{"compound": "aminated m-HfO2(001) surface with bridging NH2 and bridging OH coverages of 3.8 and 3.8 nm⁻², respectively", "system": "surface Hf atom (bonded to 5 O and N, and to F of the adsorbate; 1.2 Å below the adsorbate-free surface's top heavy atom; one of 2 alike) beside reacted MoF6 (split into F5Mo (on O) and F (on Hf)), coverage 0.95 per nm²", "method": "r²SCAN on r²SCAN+rVV10 geometries", "remark": "the surface is metastable, as it has a lower form; other products may be lower", "Q_Bader of Hf (ground state) [e]": 2.63, "atoms-in-molecules (AIM) charge on Hf with the core vacancy present and its charge counted [e]": 2.79, "CLS_max − CLS_min for Hf 4f7/2 over like atoms (initial state) [eV]": 0.20}